Calculated properties

We ran r2SCAN meta-GGA on an O vacancy near the interface of Al2O3 on Ga-terminated GaAs(001) (0.1 Å into the amorphous Al2O3 from interface 2, the lower cation-terminated (001) face of GaAs against Al2O3, at a site bonded to 1 Al + 2 Ga) (remark: one site in one model; one charge is only metastable; the glass itself may hold the carrier; the same calculation in HSE06 missed its lab check) and found that its thermodynamic charge transition level ε(0/-1) referenced to the GaAs valence band maximum is 1.19 eV and its thermodynamic charge transition level ε(-1/-2) referenced to the GaAs valence band maximum is 1.39 eV.